DFT results

Q: What does DFT-r2SCAN give for ordered Ta0.5Nb0.5Mo (#216)?
A: The mean atoms-in-molecules (AIM) basin volume for Ta is 16.5 Å^3, the mean atoms-in-molecules (AIM) basin volume for Nb is 15.3 Å^3 and the mean atoms-in-molecules (AIM) basin volume for Mo is 17.4 Å^3.

Q: What does DFT-r2SCAN give for Ag2RhBa4 (#12)?
A: The mean atoms-in-molecules (AIM) basin volume for Ba is 38.5 Å^3, the mean atoms-in-molecules (AIM) basin volume for Rh is 41.8 Å^3 and the mean atoms-in-molecules (AIM) basin volume for Ag is 37.9 Å^3.

Q: What does r2SCAN+rVV10 give for ZnPtBa2 (#160)?
A: The mean atoms-in-molecules (AIM) basin volume for Ba is 46.2 Å^3, the mean atoms-in-molecules (AIM) basin volume for Pt is 33.6 Å^3 and the mean atoms-in-molecules (AIM) basin volume for Zn is 20.7 Å^3.

Task: estimate the r2SCAN+rVV10 result for Ca6P3O (Cmc21).
Answer: mean atoms-in-molecules (AIM) basin volume for Ca 15.8 Å^3, mean atoms-in-molecules (AIM) basin volume for P 46.4 Å^3 and mean atoms-in-molecules (AIM) basin volume for O 21.4 Å^3

Task: estimate the DFT-r2SCAN result for Ga2Ni3La (#191).
Answer: mean atoms-in-molecules (AIM) basin volume for La 20.8 Å^3, mean atoms-in-molecules (AIM) basin volume for Ni 14.8 Å^3 and mean atoms-in-molecules (AIM) basin volume for Ga 14.1 Å^3

Task: estimate the DFT-r2SCAN result for RuNi2Sc5 (#140).
Answer: mean atoms-in-molecules (AIM) basin volume for Sc 12.6 Å^3, mean atoms-in-molecules (AIM) basin volume for Ni 23.2 Å^3 and mean atoms-in-molecules (AIM) basin volume for Ru 38.1 Å^3

Q: What does DFT-r2SCAN give for Rh2YbSiP (#107)?
A: The mean atoms-in-molecules (AIM) basin volume for Yb is 14.6 Å^3, the mean atoms-in-molecules (AIM) basin volume for Rh is 17.3 Å^3, the mean atoms-in-molecules (AIM) basin volume for Si is 12.0 Å^3 and the mean atoms-in-molecules (AIM) basin volume for P is 17.3 Å^3.

Task: estimate the r2SCAN+U result for Mn2LaSrO6 (#121).
Answer: mean atoms-in-molecules (AIM) basin volume for Sr 14.9 Å^3, mean atoms-in-molecules (AIM) basin volume for La 17.3 Å^3, mean atoms-in-molecules (AIM) basin volume for Mn 6.9 Å^3 and mean atoms-in-molecules (AIM) basin volume for O 11.5 Å^3